Relaxed structures from a DFT study of interstitial H in amorphous In-Ti oxide (In:Ti = 5:1)

They can include metastable forms and reference structures, such as a clean host or a free molecule. Learned potentials proposed many of the starting structures, and made any amorphous part.

A periodic cell (HIn50O95Ti10, charge +1), relaxed in HSE06:
156
Lattice="12.7301 0 0 0 12.7301 0 0 0 12.7301" pbc="T T T"
O 0.756 9.195 0.006
In 0.965 2.417 0.148
O 4.159 3.708 0.29
In 2.684 8.603 0.436
O 4.904 8.912 0.542
O 12.482 6.232 0.627
O 8.537 11.198 0.762
O 5.679 11.417 0.833
Ti 7.127 12.391 0.834
O 12.66 0.82 0.933
O 10.277 3.998 0.995
In 12.052 8.158 1.017
In 6.679 7.935 1.072
O 8.352 6.518 1.196
O 6.163 1.629 1.295
In 4.064 1.927 1.343
In 4.679 5.409 1.374
O 2.824 6.536 1.369
O 0.928 3.886 1.625
In 8.435 4.457 1.749
O 10.325 0.39 1.853
In 10.355 10.95 1.904
In 11.792 4.84 1.993
O 3.399 0.121 2.11
In 4.039 10.901 2.055
O 6.38 4.425 2.208
O 10.679 8.943 2.271
O 7.822 9.067 2.382
O 2.584 9.52 2.354
Ti 12.168 0.439 2.715
O 7.521 12.693 2.704
O 8.606 2.5 2.815
O 5.824 7.06 2.831
O 12.385 11.4 2.808
In 9.105 7.551 2.947
O 3.01 2.666 3.235
O 10.806 6.299 3.183
O 0.64 7.896 3.191
Ti 9.251 0.89 3.442
In 6.686 1.969 3.55
In 2.466 6.665 3.464
O 0.768 1.251 3.632
O 4.233 5.275 3.59
O 5.308 10.372 3.57
In 7.363 10.731 3.579
In 1.028 9.974 3.684
In 0.962 3.354 3.789
O 11.599 3.71 3.77
Ti 6.367 5.375 3.808
O 8.285 5.513 3.811
O 9.428 11.245 3.854
In 2.785 0.645 3.993
O 10.938 0.952 4.24
In 5.29 8.466 4.401
O 1.375 5.269 4.531
O 4.992 1.338 4.557
In 11.859 7.541 4.574
O 6.222 3.796 4.749
O 2.175 11.436 4.71
In 4.158 3.515 4.769
In 10.143 4.915 4.775
O 3.318 7.983 4.814
O 8.239 1.117 4.98
O 9.684 7.992 5.096
O 7.21 9.288 5.141
O 12.237 9.548 5.203
O 6.278 6.715 5.441
H 7.177 7.076 5.409
In 10.188 10.094 5.42
In 11.269 2.063 6.003
O 11.532 6.046 5.966
O 2.957 0.854 6.095
O 0.41 3.02 6.144
O 6.527 11.715 6.156
In 4.966 0.305 6.447
O 9.992 3.641 6.356
O 3.104 3.759 6.473
In 0.671 5.239 6.512
Ti 2.13 11.622 6.588
In 8.206 0.277 6.849
O 5.093 9.149 6.825
Ti 6.758 9.947 6.779
In 3.074 8 6.855
O 8.99 11.034 6.852
O 8.354 5.924 7
O 1.768 9.909 7.029
Ti 9.421 7.6 7.133
O 0.822 12.647 7.249
O 1.078 7.261 7.252
O 10.638 8.976 7.309
O 10.24 0.947 7.427
In 1.954 2.146 7.408
O 4.195 6.226 7.415
In 6.349 6.239 7.597
O 3.726 11.669 7.589
O 7.85 8.45 7.654
In 12.672 9.127 7.686
O 6.268 1.264 7.762
O 5.672 4.233 7.912
Ti 3.626 4.59 8.14
In 9.554 4.648 8.149
O 1.638 4.871 8.392
O 10.273 6.672 8.502
Ti 6.334 2.812 8.75
O 6.414 10.498 8.681
In 9.916 11.169 8.737
In 4.283 10.087 8.843
O 3.563 2.756 8.853
O 8.106 3.146 8.898
O 3.133 8.325 8.928
O 11.937 10.781 8.923
O 8.352 12.716 9.029
O 0.767 1.96 9.086
In 0.03 0.01 9.173
In 9.691 1.669 9.41
O 10.8 3.551 9.419
In 1.56 6.955 9.487
O 6.588 6.774 9.668
O 0.011 8.397 9.714
In 7.246 8.84 9.834
In 0.182 3.733 9.955
O 3.899 5.133 9.96
O 9.14 9.753 9.964
In 6.639 12.153 10.033
O 10.953 0.19 10.178
In 11.131 7.062 10.395
O 5.766 2.61 10.512
O 0.085 5.767 10.535
O 4.552 11.643 10.486
O 5.071 8.944 10.572
In 4.634 6.904 10.717
O 1.034 11.739 10.711
In 3.714 3.222 10.954
O 9.657 5.687 10.953
In 12.443 10.079 11.126
O 6.893 10.579 11.412
O 1.748 3.854 11.5
O 2.599 7.139 11.476
In 2.793 12.27 11.512
O 9.287 1.897 11.577
O 11.992 2.64 11.687
In 10.157 3.815 11.684
In 7.791 6.144 11.713
O 7.048 0.392 11.861
O 7.79 8.225 11.88
O 10.918 8.526 11.893
In 9.195 9.843 12.01
Ti 5.188 10.217 11.968
In 7.073 2.391 12.14
O 2.875 1.459 12.228
In 10.942 0.626 12.29
O 7.896 4.174 12.388
O 10.993 11.172 12.45
In 1.522 5.633 12.547
O 5.714 6.346 12.482
O 3.347 10.65 12.596

A periodic cell (HIn50O95Ti10, charge +1), relaxed in r2SCAN:
156
Lattice="12.7301 0 0 0 12.7301 0 0 0 12.7301" pbc="T T T"
O 0.76 9.225 0.026
In 0.981 2.396 0.133
O 4.06 3.774 0.311
In 2.689 8.592 0.427
O 12.52 6.21 0.603
O 4.934 8.94 0.552
O 8.486 11.116 0.785
O 5.645 11.473 0.77
Ti 7.139 12.39 0.806
O 12.69 0.797 0.951
O 10.232 4.038 0.98
In 12.085 8.139 1.048
In 6.68 7.911 1.062
O 6.157 1.657 1.21
O 8.364 6.547 1.182
In 4.057 1.957 1.317
O 2.88 6.563 1.395
In 4.754 5.384 1.479
O 0.994 3.895 1.607
In 8.374 4.497 1.748
O 10.312 0.398 1.856
In 10.283 10.945 1.945
In 11.815 4.789 1.954
In 4.056 10.899 2.029
O 3.397 0.131 2.069
O 6.361 4.27 2.344
O 10.642 8.926 2.258
O 2.606 9.516 2.35
O 7.827 9.037 2.516
O 7.518 0.097 2.66
Ti 12.173 0.421 2.743
O 5.84 7.05 2.818
O 12.351 11.365 2.849
O 8.688 2.605 2.905
In 9.194 7.453 2.938
O 0.621 7.912 3.127
O 10.89 6.234 3.185
O 3.011 2.689 3.252
In 6.665 2.218 3.398
H 7.419 8.983 3.403
Ti 9.256 0.947 3.469
In 2.467 6.67 3.475
O 4.189 5.296 3.629
O 5.322 10.388 3.567
O 0.781 1.239 3.657
O 11.617 3.625 3.729
In 1.052 9.962 3.693
In 0.987 3.363 3.822
O 8.333 5.527 3.814
O 9.348 11.282 3.882
In 2.814 0.655 3.967
In 7.176 11.26 4.022
Ti 6.41 5.513 4.075
O 10.949 0.914 4.275
O 5.065 1.381 4.493
O 1.242 5.351 4.525
In 5.25 8.46 4.468
In 11.93 7.467 4.59
O 2.204 11.442 4.698
In 4.194 3.53 4.791
In 10.153 4.809 4.755
O 3.219 8.077 4.811
O 6.261 3.865 4.9
O 8.213 1.055 4.993
O 9.738 7.968 5.045
O 7.226 9.335 5.06
O 12.261 9.508 5.241
O 6.101 6.695 5.428
In 10.169 10.059 5.365
In 11.326 1.994 6.046
O 11.453 6.015 6.005
O 6.523 11.728 6.03
O 3 0.895 6.063
O 0.431 3.022 6.149
In 4.993 0.352 6.414
O 9.998 3.552 6.369
O 3.063 3.806 6.456
In 0.636 5.226 6.553
Ti 2.148 11.644 6.575
O 5.109 9.113 6.801
Ti 6.83 9.844 6.788
O 8.868 10.966 6.801
In 8.23 0.283 6.889
In 3.029 8.003 6.864
O 8.375 5.86 6.967
Ti 9.464 7.5 7.041
O 1.777 9.937 7.053
O 1.027 7.266 7.234
O 0.841 12.721 7.216
O 10.57 9.011 7.304
In 1.987 2.147 7.425
O 10.302 0.848 7.459
O 4.167 6.263 7.452
In 6.365 6.302 7.494
O 7.827 8.371 7.601
In 12.643 9.14 7.647
O 3.766 11.687 7.553
O 6.283 1.167 7.844
O 5.688 4.261 7.887
Ti 3.643 4.617 8.129
In 9.543 4.605 8.163
O 1.638 4.87 8.418
O 10.323 6.654 8.44
O 6.425 10.515 8.612
In 9.896 11.024 8.645
Ti 6.29 2.813 8.747
O 3.643 2.724 8.816
In 4.271 10.09 8.817
O 8.087 3.079 8.899
O 3.103 8.328 8.946
O 11.927 10.81 8.858
O 8.413 12.633 9.034
In 0.004 0.027 9.146
O 0.805 1.963 9.121
In 9.7 1.614 9.446
O 10.795 3.501 9.418
In 1.516 6.953 9.525
O 6.584 6.763 9.647
O 12.713 8.432 9.701
In 7.231 8.835 9.827
O 9.183 9.614 9.931
In 0.17 3.745 9.956
O 3.906 5.111 9.965
In 6.61 12.199 9.966
O 10.996 0.201 10.257
In 11.086 7.093 10.369
O 4.552 11.651 10.445
O 5.758 2.619 10.525
O 0.005 5.771 10.487
O 5.079 8.939 10.541
In 4.611 6.897 10.709
O 1.031 11.72 10.669
O 9.588 5.676 10.824
In 3.705 3.211 10.944
In 12.438 10.086 11.142
O 6.914 10.59 11.335
O 1.737 3.852 11.471
O 2.584 7.111 11.49
In 2.786 12.263 11.482
O 9.275 1.919 11.597
In 7.73 6.14 11.62
O 11.977 2.664 11.727
In 10.148 3.85 11.669
O 7.104 0.371 11.817
O 7.771 8.232 11.899
O 10.921 8.506 11.919
Ti 5.205 10.227 11.944
In 9.213 9.841 11.986
In 7.118 2.386 12.106
O 2.893 1.46 12.194
In 10.946 0.639 12.337
O 7.866 4.209 12.381
O 5.702 6.333 12.491
O 10.967 11.161 12.471
O 3.343 10.627 12.553
In 1.624 5.557 12.666

A periodic cell (HIn50O95Ti10, charge +1), relaxed in HSE06:
156
Lattice="12.7301 0 0 0 12.7301 0 0 0 12.7301" pbc="T T T"
O 0.755 9.206 0.002
In 0.964 2.408 0.128
O 4.096 3.733 0.311
In 2.678 8.594 0.438
O 12.542 6.228 0.614
O 4.934 8.927 0.564
O 8.474 11.088 0.777
O 5.627 11.463 0.762
Ti 7.129 12.354 0.816
O 12.635 0.83 0.936
O 10.228 4.062 0.987
In 12.06 8.146 0.999
In 6.677 7.903 1.086
O 6.151 1.639 1.207
O 8.357 6.53 1.19
In 4.057 1.924 1.315
O 2.881 6.554 1.387
In 4.755 5.353 1.48
O 0.974 3.892 1.596
In 8.372 4.482 1.751
O 10.289 0.373 1.86
In 11.815 4.809 1.941
In 10.255 10.935 1.951
O 3.419 0.117 2.1
In 4.07 10.889 2.055
O 10.634 8.918 2.211
O 6.373 4.262 2.346
O 2.58 9.554 2.334
O 7.849 8.994 2.531
O 7.511 0.064 2.649
Ti 12.144 0.429 2.725
O 5.86 7.039 2.836
O 12.334 11.387 2.824
O 8.664 2.568 2.896
In 9.2 7.434 2.94
O 10.909 6.264 3.182
O 0.654 7.917 3.186
O 3.011 2.677 3.252
In 6.65 2.218 3.394
H 7.458 9.009 3.422
Ti 9.237 0.931 3.459
In 2.485 6.67 3.474
O 0.764 1.242 3.609
O 4.211 5.286 3.607
O 5.357 10.359 3.558
O 11.63 3.662 3.711
In 1.021 9.985 3.68
In 0.984 3.358 3.787
O 8.347 5.513 3.811
O 9.339 11.257 3.883
In 2.783 0.658 3.968
Ti 6.416 5.503 4.072
In 7.17 11.287 4.065
O 10.932 0.951 4.25
O 5.067 1.387 4.493
O 1.342 5.297 4.525
In 5.298 8.44 4.475
In 11.928 7.495 4.606
In 10.191 4.843 4.741
O 2.172 11.455 4.691
In 4.181 3.537 4.782
O 3.283 8.039 4.813
O 6.245 3.867 4.886
O 8.196 0.994 4.97
O 9.73 7.946 5.082
O 7.245 9.358 5.081
O 12.212 9.533 5.204
O 6.119 6.663 5.436
In 10.139 10.049 5.377
In 11.311 2.026 6.027
O 11.533 5.993 5.967
O 2.994 0.89 6.058
O 0.432 3.013 6.136
O 6.503 11.724 6.059
O 9.998 3.588 6.336
In 4.986 0.368 6.408
O 3.107 3.783 6.48
In 0.691 5.226 6.525
Ti 2.147 11.638 6.568
O 5.134 9.109 6.793
Ti 6.805 9.857 6.797
O 8.884 11.001 6.806
In 8.227 0.305 6.896
In 3.031 8.006 6.85
O 8.359 5.891 7.007
O 1.728 9.946 6.994
Ti 9.415 7.535 7.069
O 1.039 7.277 7.225
O 10.571 9.013 7.314
O 0.872 12.704 7.254
O 10.269 0.912 7.441
In 1.976 2.146 7.418
O 4.157 6.263 7.485
In 6.34 6.275 7.511
O 3.763 11.664 7.524
O 7.831 8.411 7.617
In 12.636 9.146 7.655
O 6.299 1.23 7.771
O 5.684 4.253 7.924
In 9.554 4.61 8.13
Ti 3.631 4.612 8.154
O 1.665 4.899 8.4
O 10.298 6.662 8.438
O 6.411 10.502 8.633
In 9.879 11.016 8.646
Ti 6.325 2.816 8.744
O 3.585 2.74 8.846
In 4.27 10.108 8.833
O 8.103 3.096 8.888
O 3.059 8.408 8.898
O 11.903 10.818 8.883
O 8.402 12.652 9.039
O 0.758 1.987 9.084
In 0.016 0.029 9.158
In 9.713 1.635 9.436
O 10.785 3.534 9.414
In 1.54 6.985 9.505
O 6.586 6.77 9.659
O 12.719 8.435 9.689
In 7.206 8.825 9.853
O 9.123 9.663 9.947
In 0.168 3.75 9.965
O 3.93 5.102 9.985
In 6.645 12.153 10.015
O 11.014 0.245 10.25
In 11.112 7.072 10.345
O 5.771 2.575 10.507
O 0.046 5.783 10.467
O 4.553 11.648 10.45
O 5.045 8.916 10.557
O 1.038 11.722 10.672
In 4.647 6.862 10.756
O 9.628 5.694 10.896
In 3.715 3.204 10.953
In 12.438 10.09 11.128
O 6.874 10.556 11.36
O 1.749 3.857 11.484
O 2.603 7.12 11.479
In 2.791 12.252 11.487
O 9.286 1.919 11.591
O 11.981 2.708 11.715
In 10.143 3.844 11.68
In 7.773 6.142 11.675
O 7.138 0.35 11.846
O 7.771 8.226 11.922
O 10.925 8.504 11.872
In 9.22 9.821 11.991
Ti 5.176 10.198 11.956
In 7.111 2.366 12.107
O 2.867 1.441 12.21
In 10.929 0.626 12.323
O 7.862 4.186 12.382
O 5.723 6.317 12.523
O 3.34 10.612 12.544
O 10.955 11.155 12.452
In 1.62 5.58 12.634

A periodic cell (HIn50O95Ti10, charge +1), relaxed in r2SCAN:
156
Lattice="12.7301 0 0 0 12.7301 0 0 0 12.7301" pbc="T T T"
In 0.986 2.379 0.148
O 4.206 3.714 0.264
In 2.671 8.585 0.457
O 12.501 6.226 0.582
O 4.878 8.901 0.557
O 8.551 11.196 0.757
Ti 7.134 12.4 0.842
O 12.711 0.757 0.947
O 10.211 4.015 0.932
O 5.689 11.392 0.872
In 12.063 8.155 0.976
O 8.352 6.508 1.149
In 6.672 7.935 1.078
O 6.202 1.61 1.268
In 4.096 1.94 1.32
O 2.87 6.525 1.355
In 4.762 5.349 1.482
O 0.989 3.907 1.574
In 8.352 4.469 1.721
O 10.345 0.37 1.868
In 11.803 4.776 1.877
In 10.346 10.909 1.953
O 3.416 0.126 2.069
In 4.048 10.889 2.111
O 10.706 8.883 2.306
O 6.362 4.216 2.358
O 7.836 9.067 2.387
O 2.57 9.533 2.364
O 7.543 12.722 2.713
Ti 12.172 0.419 2.752
O 5.892 6.988 2.837
O 8.698 2.551 2.868
In 9.07 7.482 2.935
O 12.381 11.365 2.856
O 10.795 6.176 3.081
O 0.666 7.937 3.058
O 3.013 2.714 3.205
In 2.484 6.667 3.445
Ti 9.24 0.89 3.491
In 6.692 2.165 3.469
O 0.776 1.269 3.649
O 11.625 3.576 3.636
O 4.2 5.282 3.622
O 5.32 10.297 3.607
In 7.349 10.746 3.578
In 1.043 9.978 3.735
In 0.992 3.382 3.763
O 8.314 5.47 3.818
In 2.805 0.692 3.944
O 9.417 11.218 3.894
Ti 6.409 5.468 4.091
O 10.948 0.899 4.297
In 11.847 7.535 4.321
O 5.008 1.411 4.492
O 1.228 5.354 4.47
In 5.365 8.382 4.476
In 10.146 4.687 4.606
O 2.213 11.489 4.671
In 4.177 3.525 4.788
O 3.295 8.02 4.777
O 6.254 3.829 4.926
O 8.254 1.171 5.019
O 9.776 7.892 4.962
O 7.304 9.353 5.215
O 12.178 9.473 5.271
O 6.166 6.637 5.492
In 10.005 9.939 5.462
O 11.486 6.046 5.819
O 2.935 0.98 6.047
In 11.33 1.97 6.078
O 6.477 11.826 6.066
O 0.408 3.076 6.165
In 4.925 0.409 6.418
O 10.047 3.615 6.361
O 3.057 3.932 6.451
In 0.707 5.255 6.517
Ti 2.075 11.721 6.545
O 4.956 9.271 6.701
Ti 6.588 10.081 6.741
In 3.021 8.106 6.817
In 8.185 0.275 6.854
Ti 10.165 6.986 6.884
O 1.702 9.995 6.926
O 8.905 10.966 6.92
O 0.713 0.038 7.129
O 8.56 6.06 7.212
O 1.041 7.276 7.188
In 1.998 2.251 7.431
O 10.476 8.703 7.358
O 10.249 0.877 7.492
O 4.188 6.396 7.552
In 6.438 6.417 7.576
In 12.611 9.141 7.571
O 3.642 11.799 7.596
O 6.252 1.304 7.744
H 8.378 8.52 7.683
O 7.415 8.489 7.783
O 5.722 4.376 7.899
Ti 3.697 4.72 8.137
In 9.562 4.51 8.254
O 1.644 4.902 8.433
O 10.971 6.229 8.352
O 6.251 10.633 8.649
Ti 6.255 2.864 8.723
O 3.702 2.779 8.772
O 11.889 10.783 8.756
In 9.865 11.203 8.788
O 8.07 3.104 8.929
O 2.954 8.506 8.881
In 4.137 10.206 8.891
O 8.281 12.713 9.037
In 12.709 0.021 9.093
O 0.839 1.944 9.128
In 9.629 1.589 9.482
O 10.817 3.399 9.481
In 1.543 6.979 9.476
O 12.68 8.4 9.641
O 6.575 6.766 9.752
In 7.104 8.937 9.912
O 9.091 9.71 9.938
In 0.198 3.731 9.971
O 3.907 5.119 9.991
In 6.508 12.246 10.019
O 10.929 0.099 10.209
In 11.164 6.996 10.361
O 5.752 2.569 10.501
O 4.455 11.691 10.522
O 0.126 5.753 10.61
O 4.975 8.956 10.574
O 0.996 11.695 10.611
O 9.568 5.638 10.665
In 4.638 6.877 10.801
In 3.716 3.187 10.926
In 12.425 10.047 11.072
O 6.828 10.614 11.371
O 1.767 3.813 11.481
O 2.595 7.148 11.453
O 9.265 1.856 11.624
In 10.121 3.802 11.638
In 7.757 6.163 11.617
In 2.682 12.26 11.559
O 11.983 2.606 11.729
O 7.022 0.385 11.851
O 7.76 8.252 11.903
O 10.897 8.463 11.856
In 9.203 9.827 12.002
Ti 5.129 10.238 12.002
In 7.066 2.393 12.132
O 2.885 1.454 12.22
In 10.949 0.595 12.345
O 7.887 4.198 12.319
O 5.727 6.323 12.543
O 11.007 11.111 12.461
In 1.575 5.596 12.557
O 3.306 10.659 12.637
O 0.761 9.199 12.681

A periodic cell (HIn50O95Ti10, charge +1), relaxed in HSE06:
156
Lattice="12.7301 0 0 0 12.7301 0 0 0 12.7301" pbc="T T T"
In 0.971 2.382 0.149
O 4.196 3.693 0.281
In 2.669 8.587 0.472
O 12.524 6.235 0.595
O 4.884 8.889 0.552
O 8.541 11.161 0.742
Ti 7.129 12.366 0.837
O 12.664 0.784 0.94
O 10.204 4.034 0.938
In 12.054 8.156 0.94
O 5.676 11.387 0.855
In 6.673 7.918 1.083
O 8.349 6.496 1.155
O 6.186 1.59 1.259
In 4.09 1.919 1.326
O 2.866 6.524 1.364
In 4.759 5.332 1.484
O 0.956 3.893 1.577
In 8.343 4.461 1.715
O 10.327 0.351 1.863
In 11.793 4.791 1.871
In 10.335 10.913 1.937
O 3.435 0.125 2.112
In 4.059 10.894 2.121
O 10.705 8.893 2.25
O 6.368 4.213 2.356
O 7.829 9.033 2.401
O 2.557 9.573 2.351
Ti 12.145 0.43 2.74
O 7.541 12.677 2.69
O 8.661 2.504 2.832
O 5.9 6.975 2.84
O 12.369 11.39 2.842
In 9.087 7.481 2.923
O 10.819 6.212 3.08
O 0.69 7.954 3.109
O 3.003 2.707 3.223
Ti 9.21 0.874 3.467
In 6.675 2.169 3.472
In 2.492 6.662 3.454
O 0.754 1.278 3.621
O 11.623 3.626 3.648
O 4.21 5.271 3.607
O 5.338 10.266 3.584
In 7.362 10.711 3.572
In 0.983 3.385 3.74
In 1.03 10.01 3.72
O 8.323 5.467 3.804
O 9.418 11.193 3.878
In 2.774 0.699 3.961
Ti 6.414 5.464 4.079
O 10.924 0.935 4.264
In 11.85 7.574 4.332
O 5.008 1.427 4.508
O 1.276 5.325 4.482
In 5.385 8.363 4.47
In 10.162 4.752 4.6
O 2.188 11.501 4.682
In 4.172 3.534 4.787
O 3.338 7.98 4.784
O 6.246 3.837 4.907
O 8.238 1.134 4.99
O 9.786 7.916 4.952
O 7.276 9.373 5.24
O 12.174 9.507 5.258
O 6.184 6.614 5.485
In 10.033 9.956 5.459
O 11.503 6.081 5.824
In 11.294 2.022 6.036
O 2.933 0.973 6.059
O 6.467 11.832 6.134
O 0.392 3.085 6.179
O 10.037 3.666 6.329
In 4.927 0.434 6.429
O 3.088 3.909 6.47
In 0.727 5.266 6.508
Ti 2.091 11.709 6.558
O 4.928 9.291 6.696
In 8.196 0.271 6.842
In 3.025 8.095 6.812
Ti 6.537 10.079 6.754
Ti 10.191 6.995 6.903
O 1.702 9.994 6.92
O 8.982 10.998 6.915
O 8.576 6.095 7.233
O 1.046 7.289 7.167
O 0.752 12.729 7.18
In 1.99 2.255 7.429
O 10.515 8.692 7.354
O 10.213 0.956 7.457
O 4.194 6.386 7.558
In 6.434 6.397 7.577
H 8.304 8.471 7.635
In 12.633 9.149 7.589
O 3.653 11.788 7.591
O 6.251 1.356 7.725
O 7.353 8.478 7.781
O 5.724 4.373 7.928
In 9.563 4.505 8.224
Ti 3.69 4.72 8.151
O 1.676 4.95 8.414
O 10.956 6.224 8.364
Ti 6.275 2.873 8.735
O 6.245 10.608 8.666
O 3.656 2.801 8.801
O 11.892 10.771 8.801
In 9.872 11.205 8.799
O 8.077 3.124 8.927
O 2.948 8.52 8.864
In 4.136 10.205 8.899
O 8.279 12.718 9.027
In 0 0.018 9.114
O 0.807 1.966 9.104
In 9.63 1.602 9.462
O 10.799 3.42 9.483
In 1.568 6.986 9.475
O 12.701 8.386 9.643
O 6.589 6.756 9.771
In 7.096 8.912 9.924
O 9.051 9.743 9.941
In 0.184 3.721 9.992
O 3.917 5.123 10
In 6.542 12.197 10.042
O 10.933 0.121 10.178
In 11.192 6.974 10.363
O 5.754 2.569 10.501
O 4.462 11.677 10.522
O 0.15 5.745 10.597
O 4.966 8.936 10.579
O 1.002 11.709 10.637
O 9.602 5.652 10.741
In 4.657 6.86 10.824
In 3.719 3.2 10.937
In 12.438 10.045 11.063
O 6.804 10.584 11.385
O 1.769 3.814 11.498
O 2.609 7.144 11.461
O 9.279 1.849 11.61
In 10.11 3.792 11.647
In 7.774 6.154 11.637
In 2.704 12.253 11.559
O 11.983 2.625 11.722
O 10.91 8.468 11.823
O 7.049 0.368 11.858
O 7.769 8.239 11.912
In 9.211 9.807 11.993
Ti 5.115 10.212 12.003
In 7.057 2.373 12.134
O 2.863 1.439 12.24
In 10.941 0.586 12.321
O 7.878 4.175 12.319
O 10.999 11.114 12.431
In 1.58 5.606 12.547
O 5.733 6.307 12.56
O 3.313 10.647 12.628
O 0.764 9.184 12.669

A periodic cell (HIn50O95Ti10, charge -1), relaxed in r2SCAN:
156
Lattice="12.7301 0 0 0 12.7301 0 0 0 12.7301" pbc="T T T"
In 1.045 2.351 0.083
O 4.132 3.678 0.307
In 2.668 8.639 0.357
O 12.526 6.252 0.578
O 4.876 8.969 0.56
O 5.546 11.497 0.728
O 8.455 11.12 0.85
Ti 7.092 12.371 0.853
O 12.639 0.887 0.992
O 10.263 4.001 0.981
In 6.672 7.957 1.102
In 12.068 8.164 1.068
O 6.169 1.596 1.229
In 4.058 1.823 1.246
O 8.355 6.519 1.222
O 2.881 6.58 1.337
O 1.015 3.915 1.515
In 4.759 5.339 1.48
In 8.401 4.457 1.764
O 10.298 0.374 1.893
In 11.829 4.836 1.917
In 10.326 10.952 1.944
O 3.368 0.097 2.123
In 4.081 10.888 2.082
O 10.659 8.939 2.308
O 2.532 9.62 2.263
O 6.374 4.241 2.351
O 7.798 9.056 2.458
O 7.465 12.707 2.725
Ti 12.141 0.454 2.764
O 8.647 2.513 2.808
O 5.885 6.963 2.829
O 12.373 11.398 2.857
In 9.101 7.524 3.004
O 0.649 7.968 3.141
O 10.847 6.266 3.167
O 2.985 2.653 3.259
In 6.655 2.09 3.449
In 2.471 6.701 3.428
Ti 9.242 0.905 3.489
O 11.659 3.652 3.635
O 4.138 5.271 3.571
O 5.314 10.29 3.596
O 0.75 1.258 3.691
In 7.347 10.762 3.67
In 1.003 3.384 3.777
In 1.089 10.037 3.767
O 8.372 5.446 3.853
O 9.416 11.264 3.916
In 2.764 0.64 4.031
Ti 6.48 5.427 4.062
O 10.926 0.946 4.303
O 4.955 1.327 4.515
O 1.26 5.378 4.483
In 5.372 8.355 4.458
In 11.904 7.502 4.551
In 4.186 3.535 4.745
In 10.25 4.764 4.764
O 3.299 8.062 4.771
O 2.19 11.508 4.817
O 6.257 3.768 4.869
O 8.174 1.174 4.982
O 9.757 7.991 5.072
O 7.279 9.204 5.151
O 12.271 9.516 5.25
In 10.215 10.077 5.446
O 6.09 6.57 5.451
O 11.511 6.034 5.994
O 6.606 11.665 5.982
O 0.565 3.059 6.083
O 2.939 0.809 6.25
In 11.569 1.779 6.157
In 5 0.214 6.323
O 10.26 3.473 6.369
O 3.192 3.896 6.475
In 0.698 5.253 6.519
O 0.281 0.037 6.818
In 8.201 0.275 6.815
In 3.064 8.126 6.821
O 5.132 9.148 6.807
Ti 6.867 9.909 6.766
Ti 1.851 11.873 6.796
O 8.453 5.822 6.878
O 1.753 10.043 6.943
O 8.939 10.966 6.886
Ti 9.49 7.511 7.083
O 1.095 7.292 7.232
O 10.643 8.941 7.331
H 4.156 11.518 7.317
O 10.226 0.821 7.457
In 2.105 2.302 7.475
In 6.468 6.356 7.523
O 6.242 1.267 7.64
O 4.21 6.402 7.588
O 7.847 8.319 7.655
In 12.701 9.161 7.657
O 5.728 4.333 7.894
In 9.615 4.566 8.052
Ti 3.74 4.726 8.159
O 1.7 4.895 8.407
O 10.294 6.613 8.503
O 6.47 10.506 8.623
Ti 6.296 2.808 8.669
In 9.959 11.251 8.741
O 2.199 12.222 8.701
O 3.708 2.77 8.834
O 8.097 3.108 8.799
In 4.297 10.178 8.754
O 0.637 2.039 8.902
O 2.99 8.558 8.877
O 11.999 10.808 8.884
O 8.317 0.027 8.998
In 0.096 0.022 9.133
In 9.676 1.675 9.397
O 10.785 3.557 9.452
In 1.574 7.015 9.495
O 6.664 6.741 9.697
O 12.727 8.433 9.716
In 7.264 8.85 9.826
In 0.196 3.772 9.932
O 3.999 5.092 10.016
O 9.168 9.791 9.954
In 6.667 12.175 10.024
O 10.924 0.161 10.114
O 4.626 11.701 10.316
In 11.14 7.096 10.4
O 5.833 2.526 10.473
O 0.09 5.788 10.508
O 5.09 8.917 10.494
In 4.705 6.875 10.762
In 3.774 3.161 10.948
O 9.699 5.73 11.018
In 2.685 12.245 10.979
O 0.65 12.033 11.097
In 12.39 10.127 11.158
O 1.788 3.83 11.43
O 2.632 7.114 11.429
O 6.876 10.576 11.372
O 9.327 1.912 11.559
O 12.04 2.612 11.65
In 10.194 3.829 11.673
In 7.807 6.157 11.716
O 7.188 0.346 11.874
O 7.772 8.242 11.903
O 10.899 8.554 11.921
Ti 5.116 10.221 11.902
In 9.159 9.867 12.021
O 2.923 1.367 12.071
In 7.159 2.356 12.103
In 11.055 0.603 12.231
O 3.261 10.591 12.186
O 7.877 4.184 12.385
O 5.734 6.34 12.549
O 10.909 11.186 12.49
In 1.611 5.569 12.596
O 0.728 9.189 12.709
